crystal & symmetry & functional & reflectance at 450 nm [%] & reflectance at 550 nm [%] & reflectance at 633 nm [%] & reflectance at 650 nm [%] \\
\hline
YAuTe2 & Amm2 & r2SCAN+rVV10 & 35 & 44 & 48 & 48 \\
TaCoP2 & Pnma & DFT-r2SCAN & 45 & 46 & 45 & 45 \\